Simulation summary

Calculations on the band of the bend of OH bonded to Hf and Si (mixed with the Si-O stretch of OH bonded to Si; bend of OH bonded to Si; the higher in wavenumber of 2 such; 2 modes per cell) at the reacting site before the step Hf-O-H* + SiH(NMe2)3 → Hf-O-SiH(NMe2)2* + HNMe2 (earlier: HfCl4 binds at O-H and loses Cl as HCl, then H2O replaces the grafted group's Cl with OH, releasing HCl (three times)) on α-cristobalite SiO$_{2}$(101) surface with 4.9 single silanol groups per nm² (slab model with a cell area of 1.6 nm²) with PBEsol (remark: not checked against measurements) yield an infrared intensity (per cell, field normal to the surface) of 230 km/mol.

Calculations on the band of the skeletal bend at N bonded to two C and Hf (mixed with the skeletal bend at Hf bonded to three N and Si; the 2nd highest in wavenumber of 3 such; one mode per cell) at the reacting site after the step Si-H* + Hf(NEt2)4 → Si-Hf(NEt2)3* + HNEt2 on Si(100)-(2×1), with one H on each dimer atom (1.2 nm² cell) with PBEsol (remark: not checked against measurements; the product may have lower forms) yield an infrared intensity (per cell, field normal to the surface) of 2.6 km/mol.